Calculated properties

HSE06 on r2SCAN+rVV10 geometries predicts that a free-standing (010) film of 8 cation layers cut from polar orthorhombic (Pca21) HfO2 (polar axis c, with 2 × (O replaced by 2 F) on each face per 26 Å² cell) (remark: not checked against measurements; the k-mesh can miss a band edge) has an ionisation energy (mean of both faces) of 8.38 eV, a mean electron affinity of the two faces of 2.46 eV and a theoretical energy band gap (counting any surface states) of 5.93 eV.
r2SCAN+rVV10 predicts that the reaction Al* + NH3(g) → Al(NH3)* at a top Al atom (originally bonded to 4 F and 2 O) on amorphous AlOF (in a rebuilt form of the surface, 1.39 nm² cell) (remark: not checked against measurements; a state may be metastable; one site of one small amorphous model) has a ΔE of ligand uptake of -1.30 eV.
r2SCAN-D4//ωB97X-D3(BJ) gives the OH⁺ + In(OH) + 2e⁻ fragmentation channel of gas-phase In(OH)<sub>2</sub> under electron impact (remark: not checked against measurements) a 0 K thermochemical threshold energy of 14.86 eV.
r2SCAN+rVV10//rev-vdW-DF2 gives the reaction 5 TaF5(g) + 25/4 N2H4(g) → Ta5N6(s) + 13/4 N2(g) + 25 HF(g) (remark: this method missed its lab check, putting depositions too far uphill) a ΔE<sub>rxn</sub> (electronic) of 12.63 eV, a ΔG<sub>rxn</sub> (200 °C, each gas at 1 bar) of 1.08 eV, a ΔG<sub>rxn</sub> (300 °C, each gas at 1 bar) of -1.02 eV and a ΔG<sub>rxn</sub> (400 °C, each gas at 1 bar) of -3.16 eV.